Calculated properties

## SnCuO2 (P4mm, no. 99)
MACE-MPA-0 (machine-learned potential) results
remark: doubtful: it includes the strain energy of another functional's geometry
formation energy per atom: -0.95 eV per atom

## Al6N5Sb (Cm, no. 8)
PET-OMat-S (machine-learned potential) results
formation energy per atom: -0.85 eV per atom